First-principles data

PBEsol predicts that Ge6SeTe5 (Cm, monoclinic) has a formation energy of -0.12 eV per atom.
PBEsol+D3(BJ)-ATM predicts that Sr2RuNbO6 (I4/m) has a formation energy of -2.57 eV per atom.
MACE-MPA-0 (machine-learned potential) gives NiSi6Ti2 (Immm, orthorhombic) a formation energy of -0.29 eV per atom.
PBEsol predicts that AgIr (Cmmm, orthorhombic) has a formation energy of 0.41 eV per atom.
PBEsol gives K6S4Zn (P6_3mc, hexagonal) a formation energy of -1.11 eV per atom.
PBE+D3(BJ) gives wurtzite zinc(II) selenide (P6_3mc, hexagonal) (remark: doubtful: it includes the strain energy of another functional's geometry) a formation energy of -0.66 eV per atom. In experiments on ZnSe (F-43m), the formation enthalpy is -163 kJ/mol (298 K).
PBE predicts that PdPtRu3Si5 (P4mm, tetragonal) has a formation energy of -0.45 eV per atom.
PBE+U predicts that Rb3Mn2O2F7 (C2/c) has a formation energy of -2.54 eV per atom.
PBE predicts that Co2Ge2Sc3Si (Cmcm, orthorhombic) has a formation energy of -0.74 eV per atom.
MS2 predicts that AsCeIr (P6_3/mmc, hexagonal) (remark: doubtful: it includes the strain energy of another functional's geometry) has a formation energy of -0.98 eV per atom.
revTPSS gives Li8SnO6 (octalithium stannate) (R-3, rhombohedral) (remark: doubtful: it includes the strain energy of another functional's geometry) a formation energy of -1.92 eV per atom.
PBE gives ordered ZnSn0.5Ge0.5N2 (Pc, monoclinic) a formation energy of -0.04 eV per atom.
PET-MAD-S 1.6 (machine-learned potential) predicts that AsB3NP (P3m1, trigonal) has a formation energy of -0.10 eV per atom.
LDA gives GeHfZn2 (P4/mmm, tetragonal) a formation energy of -0.36 eV per atom.
LAK gives O6Pb2SnTi (R3m, rhombohedral) (remark: doubtful: it includes the strain energy of another functional's geometry) a formation energy of -2.17 eV per atom.
PBEsol gives cubic BaTiO3 (Pm-3m) a formation energy of -3.22 eV per atom. When BaTiO3 (P4mm) is measured, the formation enthalpy is -3.4405 eV/atom (298 K).
SevenNet-l3i5 (machine-learned potential) gives MgO4Sc2 (I4/mmm, tetragonal) a formation energy of -2.84 eV per atom.
PET-MAD-S 1.6 (machine-learned potential) predicts that ordered Sr0.5Ca1.5ZnN2 (Amm2, orthorhombic) has a formation energy of -0.84 eV per atom.
PBEsol predicts that GeZrO4 (Cmmm) has a formation energy of -2.52 eV per atom.
r2SCAN predicts that ordered Ga0.625Al0.375Se (P3m1, trigonal) (remark: doubtful: it includes the strain energy of another functional's geometry) has a formation energy of -0.75 eV per atom.
r2SCAN gives CN5Nb5Ta (P3m1, trigonal) a formation energy of -1.03 eV per atom.
PBEsol gives MgSe3Zn2 (P3m1, trigonal) a formation energy of -0.83 eV per atom.
PET-OMat-S (machine-learned potential) predicts that Si8TaW2Zr (C222, orthorhombic) has a formation energy of -0.36 eV per atom.
WC predicts that Li4NaS4Tl3 (P-43m, cubic) (remark: doubtful: it includes the strain energy of another functional's geometry) has a formation energy of -0.67 eV per atom.